Computed values

Cu2O(100) with 5.6 bridging OH per nm² (a model of copper's native oxide), reaction O-H* + Ru(tmm)(CO)3 → O-Ru(CO)3(tmm·H)* (Ru(tmm)(CO)3 = tricarbonyl(trimethylenemethane)ruthenium), 1.43 nm² cell
functional: rev-vdW-DF2//r2SCAN+rVV10
remark: r2SCAN+rVV10 missed its lab check on barriers
activation energy E_a referenced to the adsorbed state: 0.95 eV
apparent barrier (transition state vs. separated reactants): 0.40 eV

alpha-cristobalite SiO2 (101) surface, single silanol coverage 4.9 /nm², reaction O-HfCl3* + glycol → O-HfCl2(OCH2CH2OH)* + HCl (co-reactant's ligand exchange; following O-H* + HfCl4 → O-HfCl3* + HCl; the grafted Hf is bonded to one O and one OH of the surface), 1.63 nm² cell
functional: HSE06-D3(BJ)//r2SCAN+rVV10
remark: r2SCAN+rVV10 missed its lab check on barriers; a lower path may exist
E_a (relative to the adsorbed state): 0.82 eV
apparent activation energy (TS relative to the separated reactants): -0.67 eV
reverse barrier height with respect to the products in their adsorbed state: 0.11 eV
overall energy barrier including desorption (largest rise from any state to a later one): 1.17 eV

clean Si(001)-2×1, reaction SiH3Cl(g) → SiH2Cl* + H* (dissociative adsorption; SiH2Cl goes to the Ge atom and H to the Si atom) at the two atoms of one dimer (bare Si and bare Ge), 2.36 nm² cell
functional: r2SCAN+rVV10
remark: this method missed its lab check on barriers
E_a (relative to the adsorbed state): 0.25 eV
apparent activation energy (TS relative to the separated reactants): -0.25 eV
ΔE‡_rev: 1.79 eV

β-phase Si3N4(0001) with surface group densities of 6.0 nm⁻² (NH2) and 6.0 nm⁻² (NH), reaction N-H* + SiMe3(NMe2) → N-SiMe2(NMe2)* + CH4 (first ligand exchange), 1.50 nm² cell
functional: ωB97M-V//r2SCAN+rVV10 with a CCSD(T) cluster correction
remark: r2SCAN+rVV10 missed its lab check on barriers
E_a (relative to the adsorbed state): 2.52 eV
apparent activation energy (TS relative to the separated reactants): 1.95 eV
reverse barrier height with respect to the products in their adsorbed state: 3.17 eV
overall energy barrier including desorption (largest rise from any state to a later one): 2.52 eV